Simulation summary

| Compound | Case | Functional | Remark | Result |
|---|---|---|---|---|
| α-cristobalite SiO2(101) with 4.9 single silanols per nm² | etch step (*NH)3SiF + H2O(g) → (*NH)2SiF(OH) + *NH2 (H2O breaking the Si-N back bond; NH in place of three of the site's O neighbours), 1.63 nm² cell | r2SCAN+rVV10 | this method missed its lab check on barriers | activation energy from the adsorbed state 1.50 eV; energy of the TS referenced to the separated reactants 0.77 eV; reverse barrier 0.89 eV |
| otherwise H-covered Si(001)-2×1 with rebonded SB steps | reaction SiCl2(g) → SiCl2* (addition to dangling bonds; the Si atom bridges the two sites) at the two atoms of the upper terrace's last dimer (bare Si and bare Si), 4.73 nm² cell | r2SCAN+rVV10 | this method missed its lab check on barriers; no saddle was found | ΔE‡ (from the start of the path) 0.00 eV |